{"formula": "orthorhombic ScOCl", "sg": "#59", "case": "Mg_Sc defect, growth conditions most conducive to defect formation", "xc": "r²SCAN+rVV10 with HSE06 band edges", "remark": "further charges may be stable", "defect formation energy E^f for a mid-gap Fermi level [eV]": 0.33}